reaction Si(OH)₃-OAl(OH)₂(H₂O) + OH⁻ (aqueous Si–O cleavage, Al silicate cluster model), 3 additional explicit water molecules, 1 M etchant, associative mechanism | r2SCAN-D4/SMD//B3LYP-D4 (remark: this method missed its lab check; the metal has fewer neighbors than in many solids, so may react far more easily than its film; the metal may hold too few waters; forms with a further bridge, which can be much lower, were left out) | ΔG‡ at 25 °C (maximum rise in G from the reactants or any prior minimum) 107.3 kJ/mol | common logarithm of the transition-state theory (TST) rate per bond per second in 1 molar etchant at 25 °C -6.0